| formula | symmetry | system | functional | result |
|---|---|---|---|---|
| NaLiS2 | P63/mmc | - | PET-OMat-S (machine-learned potential) | elastic stiffness constant C11 22.56 GPa; elastic stiffness constant C12 60.69 GPa; elastic stiffness constant C13 3.50 GPa; elastic stiffness constant C33 70.43 GPa; elastic stiffness constant C44 2.44 GPa |
| MgZnSe2 | P-4m2 | +0.5% biaxial strain in the (100) plane | LAK | calculated E_g (direct) 2.694 eV |